compound & symmetry & case & method & remark & result \\
\hline
RbLi2BiCl6 & R-3 & - & HSE & - & lattice parameter along the a axis 6.671 Å; cell length c 23.74 Å; crystal density 2.837 g/cm³; average nearest-neighbor distance 2.637 Å; shortest nearest-neighbor distance 2.541 Å \\
Ti5TaAl2C4 & P-3m1 & neutral Ta vacancy, 48-atom cell, from the pure elements & GAM & doubtful: it includes the strain energy of another functional's geometry & energy of formation 5.9 eV \\
NiCs2Po2 & Immm & - & r²SCAN & - & lattice parameter along the a axis 4.010 Å; length of lattice vector b 8.632 Å; cell length c 11.58 Å; crystal density 6.150 g/cm³; average nearest-neighbor distance 3.148 Å; shortest nearest-neighbor distance 2.649 Å \\
AgAuCuSn & P3m1 & (11-20) surface, 4.2 Å film & r2SCAN+D3(BJ) & doubtful & average DOS within approximately ±0.2 eV of the Fermi level 0.339 states/eV per atom \\
Ta5Ni4P4 & P-1 & Al substituting for Ni, 1 in 8 & HSE & - & ΔE_sub 0.9 eV \\
Ni3La3Ge2 & - & (001)-oriented film, slab thickness of about 8 Å, indexed in the ordered cell, La atoms nearest the surface replaced with Sc & GGA-PBEsol & - & vacuum work function 4.3 eV \\
hexagonal HgO & - & As_Hg, 1/12 substitution & vdW-DF-cx & doubtful: it includes the strain energy of another functional's geometry & ΔE_sub -0.1 eV \\
Ga3NbZr4 (101) surface & I4/mcm & film thickness 7.0 Å & r²SCAN & - & average nearest-neighbor distance 2.757 Å; film thickness (nucleus to nucleus) 5.826 Å; shortest nearest-neighbor distance 2.512 Å \\